Relaxed structures from a DFT study of Ti substituting for Sc at the Σ3 (112)[1-10] symmetric tilt grain boundary in L12 Al3Sc

They can include metastable forms and reference structures, such as a clean host or a free molecule. Learned potentials proposed many of the starting structures, and made any amorphous part.

A bicrystal and its third vector (Al180Sc59Ti), relaxed in r2SCAN:
240
Lattice="11.5587 7.0782 0.0056 -11.5587 7.0782 0.0049 0.0007 0.0189 25.5529" pbc="T T T"
Sc 0.001 2.245 0.122
Sc 0.001 9.323 0.123
Al -7.165 4.61 0.349
Al -4.393 4.61 0.35
Al 4.394 4.609 0.354
Al 7.166 4.609 0.355
Al -1.481 4.697 0.411
Al 1.483 4.697 0.416
Al -1.481 11.774 0.421
Al 1.483 11.775 0.415
Sc -2.956 2.21 0.852
Sc 2.957 2.21 0.858
Al -5.779 9.195 0.87
Al 5.78 9.194 0.863
Sc -2.956 9.288 0.864
Sc 2.957 9.288 0.857
Al -10.169 7.02 1.819
Al -1.388 7.021 1.82
Al 1.389 7.021 1.824
Al 10.17 7.021 1.824
Al -7.183 6.941 1.855
Al -4.375 6.941 1.855
Al 4.376 6.94 1.86
Al 7.185 6.941 1.859
Al -2.898 4.568 2.74
Al 2.9 4.567 2.744
Al -2.899 11.646 2.748
Al 2.9 11.645 2.744
Sc -5.779 4.558 2.768
Sc 0.001 4.612 2.777
Sc 5.78 4.558 2.773
Sc 0.001 11.689 2.776
Al -1.425 2.218 3.401
Al 1.426 2.218 3.408
Al -1.424 9.297 3.415
Al 1.425 9.296 3.408
Al -7.222 9.277 3.474
Al -4.334 9.278 3.475
Al 4.335 9.276 3.468
Al 7.225 9.276 3.467
Sc -8.675 6.96 4.346
Al -5.778 6.959 4.346
Sc -2.883 6.964 4.347
Al 0 14.056 4.349
Al 0.001 6.98 4.351
Sc 2.886 6.96 4.352
Al 5.781 6.957 4.351
Sc 8.675 6.962 4.35
Al -7.226 4.605 5.219
Al -4.33 4.607 5.221
Al -1.447 4.618 5.216
Al 1.447 4.617 5.219
Al 4.335 4.603 5.225
Al 7.228 4.605 5.223
Al -1.446 11.695 5.223
Al 1.444 11.693 5.219
Al 2.886 2.247 5.978
Al -2.882 2.25 5.972
Sc 0.002 2.253 5.967
Sc -5.771 9.31 6.006
Al -2.882 9.325 5.992
Sc -0.007 9.332 5.978
Al 2.88 9.325 5.978
Sc 5.779 9.309 5.99
Al -7.23 6.948 6.845
Al -4.321 6.952 6.849
Al 4.331 6.945 6.853
Al 7.234 6.946 6.852
Al -10.12 6.959 6.857
Al -1.445 6.964 6.859
Al 1.442 6.961 6.86
Al 10.117 6.96 6.862
Al -5.78 4.582 7.739
Al 0 4.609 7.739
Al 5.783 4.58 7.747
Al -0.003 11.684 7.744
Sc -2.894 4.613 7.767
Sc 2.895 4.602 7.759
Sc -2.891 11.683 7.763
Sc 2.892 11.68 7.759
Al -1.433 2.236 8.453
Al 1.433 2.234 8.462
Al -7.22 9.291 8.458
Al -4.306 9.299 8.489
Al -1.454 9.321 8.499
Al 1.425 9.318 8.462
Al 4.331 9.286 8.453
Al 7.231 9.286 8.45
Sc -5.777 6.942 9.313
Sc 5.789 6.93 9.328
Al 8.656 6.938 9.386
Al -8.657 6.951 9.363
Al -2.902 6.982 9.381
Sc 0.002 6.974 9.388
Al 2.907 6.952 9.368
Sc -0.01 14.039 9.4
Al -1.511 4.709 10.375
Al 1.499 4.696 10.369
Al -1.535 11.73 10.408
Al 1.49 11.771 10.37
Al 7.235 4.613 10.52
Al -7.197 4.661 10.473
Al -4.352 4.679 10.509
Al 4.373 4.658 10.491
Sc -2.884 2.275 10.816
Sc 2.896 2.277 10.819
Ti -2.887 9.336 10.802
Sc 2.876 9.356 10.819
Al 0.002 2.351 10.916
Al -5.749 9.307 10.855
Al 5.779 9.319 10.859
Al -0.032 9.419 10.913
Al -9.997 7.05 11.88
Al -7.191 7.004 11.879
Al -4.32 7.041 11.865
Al 4.349 7.004 11.885
Al 7.213 6.99 11.888
Al 9.998 7.04 11.892
Al -1.576 7.077 11.863
Al 1.555 7.051 11.885
Sc -0.006 4.869 12.91
Sc 0.01 11.943 12.927
Al -1.531 9.501 13.139
Al -7.146 9.578 13.111
Al -4.348 9.585 13.075
Al 4.395 9.571 13.118
Al 7.163 9.573 13.119
Al -1.479 2.406 13.175
Al 1.484 2.411 13.178
Al 1.475 9.481 13.171
Sc -2.959 4.9 13.606
Sc 2.957 4.891 13.628
Al -5.779 4.983 13.625
Al 5.787 4.99 13.617
Sc -2.952 11.979 13.642
Sc 2.959 11.968 13.626
Al -10.164 7.166 14.599
Al -7.183 7.246 14.632
Al -4.374 7.244 14.619
Al -1.393 7.172 14.585
Al 1.39 7.166 14.595
Al 4.377 7.242 14.627
Al 7.187 7.248 14.631
Al 10.174 7.169 14.6
Al -2.898 2.546 15.5
Sc 0.005 2.5 15.541
Al 2.909 2.538 15.504
Sc -5.764 9.634 15.517
Al -2.898 9.621 15.498
Sc -0.013 9.581 15.515
Al 2.894 9.616 15.505
Sc 5.778 9.627 15.537
Al -7.223 4.91 16.225
Al -4.334 4.912 16.221
Al -1.42 4.897 16.155
Al 1.428 4.891 16.173
Al 4.341 4.906 16.233
Al 7.227 4.911 16.236
Al -1.425 11.971 16.184
Al 1.422 11.967 16.171
Al 0.003 0.132 17.115
Sc -8.672 7.224 17.12
Al -5.777 7.233 17.112
Sc -2.884 7.228 17.116
Al 0.001 7.214 17.106
Sc 2.887 7.223 17.114
Al 5.782 7.228 17.116
Sc 8.676 7.229 17.117
Al -1.443 2.494 17.976
Al 1.45 2.493 17.98
Al -7.22 9.582 17.985
Al -4.333 9.583 17.984
Al -1.442 9.572 17.977
Al 1.444 9.571 17.972
Al 4.333 9.582 17.985
Al 7.227 9.583 17.988
Sc -5.777 4.878 18.749
Al -2.881 4.863 18.736
Sc 0.001 4.858 18.73
Al 2.885 4.86 18.743
Sc 0.002 11.934 18.735
Al 2.884 11.939 18.743
Sc 5.782 4.877 18.758
Al -2.88 11.942 18.75
Al -10.115 7.227 19.63
Al -7.227 7.241 19.618
Al -4.326 7.241 19.617
Al -1.44 7.227 19.626
Al 1.441 7.228 19.622
Al 4.329 7.24 19.615
Al 7.233 7.241 19.616
Al 10.12 7.228 19.626
Sc -2.89 2.508 20.515
Al 0.002 2.498 20.502
Sc 2.895 2.507 20.518
Al -5.777 9.601 20.508
Sc -2.89 9.585 20.519
Al 0.001 9.575 20.498
Sc 2.894 9.585 20.516
Al 5.781 9.602 20.507
Al -7.227 4.896 21.218
Al -4.328 4.897 21.218
Al -1.431 4.872 21.224
Al 1.435 4.871 21.23
Al 4.332 4.895 21.223
Al 7.232 4.895 21.224
Al -1.431 11.949 21.236
Al 1.435 11.948 21.231
Al -8.654 7.237 22.14
Sc -5.777 7.245 22.094
Al -2.9 7.238 22.14
Al 2.904 7.237 22.135
Sc 5.781 7.244 22.09
Al 8.658 7.237 22.136
Sc 0.003 0.133 22.158
Sc 0.002 7.212 22.156
Al -1.493 2.419 23.12
Al 1.497 2.419 23.124
Al -1.492 9.497 23.127
Al 1.498 9.497 23.124
Al -7.198 9.531 23.241
Al -4.357 9.531 23.239
Al 4.361 9.531 23.234
Al 7.201 9.53 23.236
Sc -2.881 4.838 23.596
Sc 2.886 4.838 23.6
Al -5.777 4.869 23.635
Al 5.782 4.869 23.641
Sc -2.881 11.915 23.606
Sc 2.886 11.916 23.6
Al 0.002 4.768 23.697
Al 0.002 11.845 23.697
Al -9.996 7.16 24.666
Al -7.207 7.204 24.667
Al -4.347 7.205 24.667
Al -1.557 7.16 24.666
Al 1.562 7.159 24.661
Al 4.352 7.205 24.661
Al 7.211 7.203 24.662
Al 10.001 7.159 24.661

A bicrystal and its third vector (Al90Sc29Ti), relaxed in r2SCAN:
120
Lattice="11.5587 0 0.0004 0 7.0782 0.0102 0.001 0.0369 25.5389" pbc="T T T"
Sc 0 2.244 0.129
Al 4.392 4.613 0.36
Al 7.166 4.613 0.361
Al 1.482 4.696 0.42
Al 10.078 4.696 0.421
Al 5.779 2.125 0.872
Sc 2.957 2.213 0.859
Sc 8.602 2.214 0.862
Al 1.388 7.023 1.829
Al 10.171 7.024 1.828
Al 4.376 6.945 1.865
Al 7.184 6.946 1.864
Al 2.899 4.575 2.748
Sc 0 4.614 2.782
Sc 5.779 4.564 2.778
Al 8.659 4.576 2.751
Al 1.424 2.221 3.412
Al 10.135 2.223 3.412
Al 4.335 2.203 3.473
Al 7.224 2.205 3.474
Al -0.001 6.984 4.357
Sc 2.884 6.966 4.359
Al 5.78 6.965 4.357
Sc 8.675 6.971 4.358
Al 1.444 4.621 5.227
Al 4.334 4.61 5.232
Al 7.229 4.614 5.232
Al 10.11 4.625 5.227
Sc 5.786 2.238 6.003
Al 2.882 2.252 5.983
Al 8.676 2.255 5.993
Sc 11.551 2.26 5.983
Al 1.438 6.965 6.868
Al 4.331 6.951 6.858
Al 7.238 6.958 6.86
Al 10.113 6.97 6.87
Sc 2.892 4.607 7.769
Al 5.781 4.585 7.752
Sc 8.666 4.623 7.779
Al 11.555 4.611 7.752
Al 1.423 2.243 8.466
Al 4.338 2.216 8.454
Al 7.253 2.224 8.484
Al 10.103 2.248 8.496
Sc 5.789 6.936 9.326
Al 2.905 6.957 9.371
Al 8.656 6.977 9.402
Sc 11.55 6.965 9.399
Al 1.492 4.702 10.386
Al 10.012 4.672 10.428
Al 4.374 4.667 10.5
Al 7.235 4.638 10.559
Al 5.809 2.236 10.841
Sc 2.888 2.287 10.812
Ti 8.669 2.266 10.793
Al 11.526 2.35 10.905
Al 4.365 7.026 11.88
Al 7.239 7.048 11.871
Al 1.556 7.074 11.882
Al 9.98 7.089 11.874
Sc 0.003 4.908 12.939
Al 4.411 2.527 13.093
Al 7.208 2.531 13.059
Al 10.03 2.455 13.121
Al 1.474 2.44 13.156
Sc 2.96 4.917 13.614
Sc 8.601 4.933 13.609
Al 5.785 5.008 13.604
Al 1.394 0.122 14.585
Al 10.168 0.129 14.577
Al 4.375 0.195 14.615
Al 7.186 0.197 14.606
Sc 11.549 2.539 15.502
Al 2.901 2.563 15.487
Sc 5.791 2.582 15.499
Al 8.66 2.575 15.478
Al 1.423 4.922 16.155
Al 4.34 4.936 16.216
Al 7.226 4.944 16.214
Al 10.136 4.932 16.152
Al 0.001 0.169 17.095
Sc 2.887 0.173 17.102
Al 5.782 0.183 17.096
Sc 8.675 0.183 17.101
Al 1.446 2.524 17.958
Al 4.337 2.533 17.965
Al 7.224 2.535 17.966
Al 10.116 2.526 17.959
Sc 0.001 4.889 18.718
Al 2.885 4.891 18.729
Sc 5.782 4.908 18.741
Al 8.677 4.896 18.729
Al 1.442 0.182 19.609
Al 4.331 0.193 19.6
Al 7.232 0.194 19.6
Al 10.119 0.182 19.608
Al 0.002 2.528 20.486
Sc 2.894 2.538 20.503
Sc 8.668 2.538 20.502
Al 5.781 2.553 20.489
Al 1.434 4.9 21.219
Al 4.332 4.925 21.212
Al 7.231 4.926 21.212
Al 10.127 4.902 21.219
Sc 0.003 0.165 22.142
Al 2.905 0.191 22.122
Sc 5.78 0.197 22.076
Al 8.658 0.191 22.122
Al 1.496 2.453 23.113
Al 10.067 2.452 23.112
Al 4.36 2.487 23.219
Al 7.202 2.486 23.219
Sc 2.886 4.872 23.59
Al 5.782 4.902 23.63
Sc 8.677 4.87 23.592
Al 0.002 4.802 23.686
Al 1.564 0.117 24.65
Al 10 0.116 24.65
Al 4.351 0.162 24.65
Al 7.212 0.161 24.651
